PW6B95-D3(BJ)//ωB97X-D3(BJ) gives the homogeneous gas-phase protolytic reaction between Ga(CH3)(OH)2 and H2O producing Ga(OH)3 and CH4 a Δ_rH(298 K) of -58.4 kJ mol⁻¹. ωB97M-V//ωB97X-D3(BJ) gives the gas-phase oxidative addition RhCl(CO)2 + H2S → RhH(SH)Cl(CO)2 (remark: this method missed its lab check on transition metals' reaction enthalpies) a Δ_rH(298 K) of -38.0 kJ mol⁻¹, a Gibbs free energy change for the reaction at 100 °C and 1 bar of 19.4 kJ mol⁻¹, a Gibbs free energy change for the reaction at 200 °C and 1 bar of 34.7 kJ mol⁻¹, a Gibbs free energy change for the reaction at 300 °C and 1 bar of 49.7 kJ mol⁻¹ and a Gibbs free energy change for the reaction at 400 °C and 1 bar of 64.6 kJ mol⁻¹. r2SCAN-D4//ωB97X-D3(BJ) predicts that the gas-phase ligand-exchange reaction HfF4 + In(CH3)3 → Hf(CH3)F3 + In(CH3)2F (remark: not checked against measurements) has a Δ_rH(298 K) of 89.5 kJ mol⁻¹. r2SCAN-D4//ωB97X-D3(BJ) gives the protonolysis reaction VCl4 + CH3CH(CH3)OH → V(CH3CH(CH3)O)Cl3 + HCl in the gas phase (remark: the same calculation in ωB97M-V missed its lab check on transition metals' reaction enthalpies) a Δ_rH(298 K) of -27.0 kJ mol⁻¹. ωB97M-V//ωB97X-D3(BJ) gives the homogeneous gas-phase protolytic reaction between SiHCl(CH3)2 and H2 producing SiH2ClCH3 and CH4 a Δ_rH(298 K) of -4.4 kJ mol⁻¹, a Gibbs free energy change for the reaction at 100 °C and 1 bar of -11.4 kJ mol⁻¹, a Gibbs free energy change for the reaction at 200 °C and 1 bar of -12.7 kJ mol⁻¹, a Gibbs free energy change for the reaction at 300 °C and 1 bar of -13.6 kJ mol⁻¹ and a Gibbs free energy change for the reaction at 400 °C and 1 bar of -14.1 kJ mol⁻¹. PW6B95-D3(BJ)//ωB97X-D3(BJ) gives the gas-phase abstraction MoH2(EtCp)2 + CH3 → MoH2(cyclo[C(CH2CH2)CHCHCHCH])(EtCp) + CH4 (remark: the same calculation in ωB97M-V missed its lab check on transition metals' reaction enthalpies) a Δ_rH(298 K) of -18.3 kJ mol⁻¹. ωB97M-V//ωB97X-D3(BJ) predicts that the gas-phase ligand exchange Nb((CH3)3CN)(N(CH3)2)3 + Si2H6 → NbH((CH3)3CN)(N(CH3)2)2 + CH3N(CH3)SiH2SiH3 (remark: not checked against measurements) has a Δ_rH(298 K) of 42.9 kJ mol⁻¹, a Gibbs free energy change for the reaction at 100 °C and 1 bar of 25.1 kJ mol⁻¹, a Gibbs free energy change for the reaction at 200 °C and 1 bar of 20.5 kJ mol⁻¹, a Gibbs free energy change for the reaction at 300 °C and 1 bar of 15.9 kJ mol⁻¹ and a Gibbs free energy change for the reaction at 400 °C and 1 bar of 11.3 kJ mol⁻¹. ωB97M-V//ωB97X-D3(BJ) gives the gas-phase abstraction pathway from B(CH3)3 + F to B(CH2)(CH3)2 + HF a Δ_rH(298 K) of -159.9 kJ mol⁻¹, a Gibbs free energy change for the reaction at 100 °C and 1 bar of -168.9 kJ mol⁻¹, a Gibbs free energy change for the reaction at 200 °C and 1 bar of -172.0 kJ mol⁻¹, a Gibbs free energy change for the reaction at 300 °C and 1 bar of -175.1 kJ mol⁻¹ and a Gibbs free energy change for the reaction at 400 °C and 1 bar of -178.4 kJ mol⁻¹. ωB97M-V//ωB97X-D3(BJ) gives the gas-phase protolysis B(CH3)3 + CH3C(O)OH → B(CH3)2(OC(CH3)(O)) + CH4 a Δ_rH(298 K) of -110.7 kJ mol⁻¹, a Gibbs free energy change for the reaction at 100 °C and 1 bar of -101.5 kJ mol⁻¹, a Gibbs free energy change for the reaction at 200 °C and 1 bar of -99.3 kJ mol⁻¹, a Gibbs free energy change for the reaction at 300 °C and 1 bar of -97.1 kJ mol⁻¹ and a Gibbs free energy change for the reaction at 400 °C and 1 bar of -94.9 kJ mol⁻¹. ωB97M-V//ωB97X-D3(BJ) gives the gas-phase insertion ScCp2Cl + SiCl2 → Sc(SiCl3)Cp2 (remark: this method missed its lab check on transition metals' reaction enthalpies; the bond is only partly broken in the product) a Δ_rH(298 K) of -103.2 kJ mol⁻¹, a Gibbs free energy change for the reaction at 100 °C and 1 bar of -32.0 kJ mol⁻¹, a Gibbs free energy change for the reaction at 200 °C and 1 bar of -12.2 kJ mol⁻¹, a Gibbs free energy change for the reaction at 300 °C and 1 bar of 7.4 kJ mol⁻¹ and a Gibbs free energy change for the reaction at 400 °C and 1 bar of 26.9 kJ mol⁻¹. PBE0-D3(BJ)//ωB97X-D3(BJ) gives the formation of IrF5 and GeH3F from IrF6 and GeH3 via gas-phase abstraction (remark: the same calculation in ωB97M-V missed its lab check on transition metals' reaction enthalpies; a ground state's spin is unsure; strong spin-orbit coupling is left out) a Δ_rH(298 K) of -186.8 kJ mol⁻¹. CCSD(T)//ωB97X-D3(BJ) predicts that the homogeneous gas-phase protolytic reaction between TiBr4 and PH3 producing Ti(PH2)Br3 and HBr (remark: the same calculation in ωB97M-V missed its lab check on transition metals' reaction enthalpies) has a Δ_rH(298 K) of 120.8 kJ mol⁻¹.